Computed values

amorphous InGaZnO4 of low density (5.53 g/cm³), O atom (bonded to 1 In and 2 Ga; 2.41 Å from the defect) at an O vacancy (charge +2; the missing O was bonded to 1 In, 2 Ga and 1 Zn; nearest metals In at 2.4 Å, Ga at 2.5 Å, Zn at 2.5 Å, Ga at 2.7 Å and Ga at 3.3 Å) / HSE06 on r2SCAN geometries (remark: such values missed their lab check; a learned potential made the glass) / ¹⁷O quadrupolar coupling constant C_Q: 6.69 MHz